Simulation summary

## TiRh2In (space group Fm-3m, #225)
HSE results
lowest optical phonon at the zone centre (negative if imaginary): 145.6 cm⁻¹

## NbAuZn (space group Cmcm)
GGA-PBEsol results
remark: doubtful
Drude plasma energy (mean over directions): 3.304 eV
resistivity times mean free path, ρλ (mean over directions): 14.70 10⁻¹⁶ Ω m²

## BaAl2O4 (space group Ama2, #40)
r²SCAN results
remark: without LO-TO splitting
highest zone-center phonon: 946 cm-1

## ordered Al0.75Ga0.25Sb0.75P0.25 (space group R3m, #160)
GGA-PBEsol results
volume: 26.6 Å³/atom

## Nb9Fe2Ru (space group C2/m), +1% biaxial strain in the (001) plane
r²SCAN results
lowest optical phonon at the zone centre (negative if imaginary): 101.7 cm⁻¹

## ordered MgSe0.5Te0.5 (space group I-42d, #122)
r²SCAN results
theoretical band gap: 3.01 eV

## Sn2GaO (space group R3m, #160)
MACE-MPA-0 (machine-learned potential) results
remark: without LO-TO splitting
highest zone-center phonon: 332 cm-1

## W2GeP (space group P4mm, #99)
GGA-PBEsol results
bulk modulus: 233 GPa

## Ti2V2Au (space group I4/mmm, #139)
WC results
density of states within about 0.2 eV of the Fermi level: 1.058 states/eV per atom

## InGa4N2As3 (space group R3m)
r²SCAN results
lowest optical phonon at the zone centre (negative if imaginary): 36.96 cm⁻¹

## NbZr3C2N2 (space group Cmmm)
PET-OMAD-S (machine-learned potential) results
shear modulus (Hill average): 145.4 GPa
Young's modulus (Hill average): 362.5 GPa
Poisson's ratio (Hill average): 0.246
longitudinal speed of sound in a polycrystal: 7.664 km/s
transverse speed of sound in a polycrystal: 4.445 km/s
elastic Debye temperature: 645.0 K

## ordered In0.8Ga0.2P0.8Sb0.2 (space group Imm2, #44), at 4.5 GPa
PET-MAD-S 1.6 (machine-learned potential) results
volume: 24.6 Å³/atom